First-principles data

TiFeRhAl (F-43m) was studied in r2SCAN, where its r²SCAN energy gap without spin-orbit interaction equals 0.38 eV.
Within r2SCAN, monoclinic Yb₂P₂O₇ (No. 12) is found to have a mean atomic volume of 13.3 Å3/atom.
Within r2SCAN, monoclinic Cs₂GeF₄ (No. 11) is found to have a Vzz(Ge) of -19.9 ×10²¹ V/m², an asymmetry parameter of the electric field gradient at Ge of 0.08, a magnitude of the Ge quadrupole coupling constant of 94.1 MHz and a highest-frequency Ge NQR line of 15.7 MHz.
Within r²SCAN+rVV10, BaAg2RuCl8 (P-1) is found to have a nearest-neighbour bond length d(Ru–Cl) of 2.32 Å, a nearest-neighbour bond length d(Ag–Cl) of 2.55 Å and a nearest-neighbour bond length d(Ba–Cl) of 3.13 Å.